First-principles data

According to DFT (r2SCAN), Rh (fcc) sigma-3 (111)[1-10] symmetric tilt grain boundary containing Ag (area per solute atom of 0.75 nm²) (remark: this method missed its lab check) has a segregation energy from a substitutional site in bulk Rh (negative if bound) (most stable site) of -0.09 eV.